DFT results

T′-La₂CuO₄ (I4/mmm, No. 139) / r²SCAN / mean atoms-in-molecules (AIM) basin volume for La 17.8 Å^3 / mean atoms-in-molecules (AIM) basin volume for Cu 12.5 Å^3 / mean atoms-in-molecules (AIM) basin volume for O 13.1 Å^3
Tl₃NbF₈ (P6₃mc, No. 186) / r²SCAN / mean atoms-in-molecules (AIM) basin volume for Tl 27.8 Å^3 / mean atoms-in-molecules (AIM) basin volume for Nb 8.5 Å^3 / mean atoms-in-molecules (AIM) basin volume for F 14.4 Å^3
Cs₂Cu₂TiS₄ (P4₂/mcm, No. 132) / r2SCAN+rVV10 / mean atoms-in-molecules (AIM) basin volume for Cs 33.3 Å^3 / mean atoms-in-molecules (AIM) basin volume for Cu 14.1 Å^3 / mean atoms-in-molecules (AIM) basin volume for Ti 9.6 Å^3 / mean atoms-in-molecules (AIM) basin volume for S 28.2 Å^3
La₂AgGeSe₅ (Cmc2₁, No. 36) / r2SCAN+rVV10 / mean atoms-in-molecules (AIM) basin volume for Ag 19.6 Å^3 / mean atoms-in-molecules (AIM) basin volume for La 22.0 Å^3 / mean atoms-in-molecules (AIM) basin volume for Ge 15.9 Å^3 / mean atoms-in-molecules (AIM) basin volume for Se 29.0 Å^3
KTaI₆ (F-43m, No. 216) / r2SCAN+rVV10 / mean atoms-in-molecules (AIM) basin volume for K 25.6 Å^3 / mean atoms-in-molecules (AIM) basin volume for Ta 14.2 Å^3 / mean atoms-in-molecules (AIM) basin volume for I 49.0 Å^3
RbTl₂V₃F₁₂ (R-3m, No. 166) / r2SCAN+U / mean atoms-in-molecules (AIM) basin volume for Rb 22.8 Å^3 / mean atoms-in-molecules (AIM) basin volume for Tl 33.4 Å^3 / mean atoms-in-molecules (AIM) basin volume for V 7.8 Å^3 / mean atoms-in-molecules (AIM) basin volume for F 14.9 Å^3
Bi₂SbTe (R-3m, No. 166) / r2SCAN+rVV10 / mean atoms-in-molecules (AIM) basin volume for Bi 30.1 Å^3 / mean atoms-in-molecules (AIM) basin volume for Sb 33.0 Å^3 / mean atoms-in-molecules (AIM) basin volume for Te 36.1 Å^3
AlV₄S₈ (F-43m, No. 216) / r²SCAN / mean atoms-in-molecules (AIM) basin volume for Al 5.4 Å^3 / mean atoms-in-molecules (AIM) basin volume for V 9.2 Å^3 / mean atoms-in-molecules (AIM) basin volume for S 23.2 Å^3